Calculated properties

A nearest-neighbor B_Si–O_N pair in β-trisilicon tetranitride (N sublattice position coordinated by 3 Si atoms, mean separation 1.73 Å, total spin magnetization 0 μB (charge state 0), 1 μB (charge state -1)) was studied in r2SCAN meta-GGA (remark: one charge is never the lowest (negative U); this method missed its lab check), where its (-/0) defect level above the top of the valence band equals 4.88 eV and its (-/0) defect level below the bottom of the conduction band equals 0.11 eV.
Within LAK on r2SCAN geometries, an In atom (bonded to 7 O; 3.20 Å from the defect) at interstitial H (charge +1; as a hydroxyl; nearest metals In at 2.3 Å, In at 2.6 Å, In at 2.7 Å, In at 2.7 Å and Ga at 3.0 Å) in amorphous InGaO_x (In/Ga = 2/1) (remark: such values missed their lab check, which had only other elements; a learned potential made the glass) is found to have a ¹¹⁵In quadrupolar coupling constant C_Q of -167 MHz.
P6_3mc InN with a substitutional C_In concentration of 8.9×10²⁰ cm⁻³ (2.78% of In sites) (periodic array of neutral dopants, undoped r2SCAN lattice, site symmetry m, no SOC) was studied in TASK on r2SCAN geometries (remark: the same calculation in HSE06 missed its lab check), where its m*_opt ∥ c (undoped host, rigid bands, same n) equals 0.367 m0 and its free-carrier optical mass for light polarized perpendicular to c (rigid-band host, equal electron concentration) equals 0.403 m0.
Within r2SCAN with HSE06 band edges, Ba on Sn's site in Zn2SnO4 (P4122) (remark: a further charge may be stable) is found to have a q_min (lowest stable charge state) of -2 e.
an interfacial Ge dangling bond (Si₂Ge back-bonds) at SiO2 on unstrained Si0.75Ge0.25(001) (1.4 Å into the Si0.75Ge0.25 from interface 1, total charge +1, reaction: Ge-H + H on an anion → bare Ge + H2) was studied in r2SCAN meta-GGA (remark: one path at one site in one model; the reactants have a lower arrangement; only H's modes are counted; the same calculation in HSE06 missed its lab check), where its ZPE correction to E_a,fwd with ordinary hydrogen (protium) equals -0.101 eV, its zero-point correction to the forward migration or reaction barrier for ²H equals -0.071 eV, its zero-point energy correction to the reverse barrier for hydrogen equals -0.015 eV, its change in reverse barrier height due to zero-point energy, D case equals -0.010 eV, its zero-point energy correction to the reaction energy, with hydrogen equals -0.086 eV and its ΔZPE of reaction for D equals -0.061 eV.
The band of the C-C stretch of CH3 bonded to C (mixed with the C-C stretch of CH2 bonded to C and Si; one mode per cell) at the reacting site after the step O-H* + Si(nPr)Cl3 → O-Si(nPr)Cl2* + HCl on hydroxylated m-HfO2(-111) with 2.3 terminal and 2.3 bridging OH groups per nm² (simulation cell of 1.3 nm²) was studied in DFT (PBEsol) (remark: such values missed their lab check in r2SCAN+rVV10; the product may have lower forms), where its ω_harm equals 1031 cm-1.
Cr_Si in sinoite (disilicon dinitride oxide) (q = -2, S = 2, approximate C1 symmetry) was studied in PBEsol on HSE06 geometries, where its total spin-up minus spin-down population of the Cr atoms equals 3.48 electrons, its total spin-up minus spin-down population of the N atoms equals 0.24 electrons, its total spin-up minus spin-down population of the O atoms equals 0.13 electrons and its total spin-up minus spin-down population of the Si atoms equals 0.15 electrons.
Within optB88-vdW on rev-vdW-DF2 geometries, an ordered monolayer of the amine C18H39N (R-NH2 → RNH2*, R = octadecyl) on bare WC(0001), ending in W (Γ = 5.47 molecules nm⁻², 2/cell) (remark: this kind of calculation missed its lab check; such changes were mostly too negative; noisy by about 0.05 eV) is found to have a change in work function after coating (Δφ) of -3.06 eV.